amorphous-phase InGaZnO4, In atom (with a share of the trapped electrons; neighbours O at 2.17, 2.19, 2.26, 2.30 and 2.31 Å; nearest metal In at 2.97 Å; 3.21 Å from the defect) at interstitial H (charge -1; as a hydroxyl; nearest metals Ga at 2.5 Å, Ga at 2.5 Å, Ga at 2.8 Å, Ga at 2.9 Å and In at 3.0 Å) by r2SCAN meta-GGA (remark: such values missed their lab check, which had only other elements; a learned potential made the glass; metals trap two of the electrons, and in HSE06 such forms are almost never as stable as charge +1; includes a lasting rearrangement of the glass) → C_Q (e²qQ/h) of ¹¹⁵In 126 MHz, ηQ 0.20
amorphous indium gallium zinc oxide with an atomic ratio of In:Ga:Zn = 2:3:1, Ga atom (bonded to 4 O; to 5 O without the defect; 2.44 Å from the defect) at an O vacancy holding one H (charge +1; as H on metal; the missing O was bonded to 1 In and 2 Ga; nearest metals Ga at 2.0 Å, In at 2.0 Å, Ga at 2.4 Å, Ga at 3.5 Å and Zn at 3.5 Å) by r2SCAN meta-GGA (remark: not checked against measurements; a learned potential made the glass; without the cell's charged background, about 0.2 eV higher per unit of positive charge; with the core hole its sign may differ) → initial-state Ga 1s binding energy relative to the average for gallium in the defect-free film -0.18 eV, initial-state contribution to the Ga 1s binding energy shift, referenced to the same atom with no defect present 0.27 eV
pristine α-Al2O3(0001), surface Al atom (bonded to 5 O; 0.7 Å below the adsorbate-free surface's top heavy atom) beside reacted SiH2 (split into Si (on O) and 2 × H (on Al)), coverage 0.73 per nm² by HSE06 ΔSCF on r2SCAN+rVV10 geometries (remark: its lab check passed, but had no case like this; other products may be lower) → Al 2p3/2 binding energy shift relative to the substrate peak 0.11 eV
the gas-phase dissociation AsF2⁺ → AsF + F⁺ by ωB97M-V//ωB97X-D3(BJ) (remark: not checked against measurements) → dissociation energy D_0 12.99 eV
gaseous NI, name: nitrogen monoiodide by ωB97X-D3(BJ) → energy of zero-point vibrations 0.040 eV, vibrational constant ωe 646 cm⁻¹
one Pb atom on defect-free freestanding single-layer 1T-SnS2, where it lands, in a periodic sheet of 48 atoms by r2SCAN+rVV10 (remark: the spin state depends on the k-mesh) → HOMO level, with the atom-side vacuum level as zero -4.94 eV, lowest unoccupied eigenvalue aligned to the electrostatic vacuum potential on the atom's side -4.45 eV
zinc blende AlN doped with Si on 12.5% of cation sites, charge-compensated by cation vacancies on 4.17% of cation sites, stress-free, one quasi-random Al40Si6N48 cell by r2SCAN meta-GGA (remark: not checked against measurements) → total energy difference with respect to the wurtzite phase 50.7 meV per formula unit
AlCl3 on amorphous HfO2 (6.7 F per nm²), coverage 0.84 per nm², intact by ωB97M-V//r2SCAN+rVV10 (remark: not checked against measurements; one small patch, and a learned potential made the glass; counts from the monomer, though the vapour can be largely dimers; the surface is metastable, as it has a lower form) → E_ads (negative for stable adsorption) -2.29 eV
Mo/Nb(2 ML)/W(110) (single adatom, pseudomorphic film) by transition-state theory on RPBE with r2SCAN+rVV10's prefactor (remark: not checked against measurements; the added element's arrangement is assumed) → site-to-site jump frequency per path along the easiest direction at 25 °C 1.6e+08 s⁻¹, site-to-site jump frequency per path along the easiest direction at 100 °C 1e+09 s⁻¹, site-to-site jump frequency per path along the easiest direction at 250 °C 8.6e+09 s⁻¹, site-to-site jump frequency per path along the easiest direction at 400 °C 2.8e+10 s⁻¹
free pair of neutral hafnium and lead atoms, lowest electronic state found, head-on collision, by centre-of-mass energy by scalar-relativistic Hartree-Fock (remark: not checked against measurements) → minimum approach distance at an energy of 300 eV 1.029 Å, minimum approach distance at an energy of 1000 eV 0.780 Å, minimum approach distance at an energy of 3000 eV 0.589 Å
epitaxial Al0.25Ga0.75N constrained to the in-plane lattice of its GaN(0001) substrate, N atom (bonded to 1 Al at 1.90 Å and 3 Ga at 1.96 Å; 6.1 Å into the Al0.25Ga0.75N from the interface at the Ga face (0001) of GaN) in a stack by r2SCAN ΔSCF on HSE06 geometries (remark: atoms' shifts narrowly missed their lab check; one small model of the interface; the alloy is an ordered stand-in; includes this model's interface dipole) → N 1s core-level shift with respect to the mean binding energy in the GaN interior -0.03 eV
reaction of adsorbed cyclo[C(C(C)(CH2))CCHC(CH3)(O)CHCH] with adsorbed O to adsorbed cyclo[C(C(C)(CH2))CCC(CH3)(O)CHCH] and OH on Ru(10-11) by rev-vdW-DF2 (remark: the barrier may be too low, as DFT didn't follow the whole path) → transition-state C–H bond length for the bond being broken 1.53 Å, hydrogen-oxygen distance in the activated complex (bond being formed) 1.09 Å, imaginary frequency of the transition state (magnitude, rigid slab) 579 cm⁻¹, Bader charge on the adsorbate in the transition state (net) -2.21 e, zero-point vibrational energy correction to the forward reaction barrier -0.08 eV